Calculated properties

* monoclinic HfO2(001) between TaN(001) electrodes, O atom (bonded to 1 Al at 1.81 Å and 2 Hf at 1.96 to 2.12 Å; bonded to the added Al; 2.0 Å into the monoclinic HfO2(001) from the electrode's outer plane) at Al on Ta's site (0.3 Å outside the electrode's outer plane) in a stack: PBEsol ΔSCF on r2SCAN geometries (remark: atoms' shifts narrowly missed their lab check; one small model of the interface; the stack has a lower, rebuilt form; includes a wider rearrangement of the stack; the shift's zero is unsure by a few tenths of an eV) O 1s core-level binding-energy shift ΔEB from the mean peak position 3 to 5.5 Å from the metal in monoclinic HfO2(001) with the defect absent 0.37 eV, O 1s initial-state BE shift relative to the average for atoms between 3 and 5.5 Å from the metal in pristine monoclinic HfO2(001) 0.16 eV, final-state (screening) component of the O 1s binding-energy shift with respect to the mean peak position 3–5.5 Å from the metal in monoclinic HfO2(001) without the defect 0.21 eV
* orthorhombic Hf0.5Zr0.5O2 sandwiched between W(001) electrodes, O atom (bonded to 2 Zr at 2.17 to 2.28 Å, 1 Hf at 2.21 Å and 1 La at 2.54 Å; bonded to the added La; 4.0 Å into the orthorhombic Hf0.5Zr0.5O2 from the electrode's outer plane that the polarization points towards) at La on Hf's site (2.4 Å into the orthorhombic Hf0.5Zr0.5O2 from the electrode's outer plane that the polarization points towards) in a stack: LAK ΔSCF on r2SCAN geometries (remark: atoms' shifts narrowly missed their lab check; one small model of the interface; the shift's zero is unsure by a few tenths of an eV) O 1s core-level binding-energy shift relative to the mean line 3 to 5.5 Å from the metal in the defect-free orthorhombic Hf0.5Zr0.5O2 -0.22 eV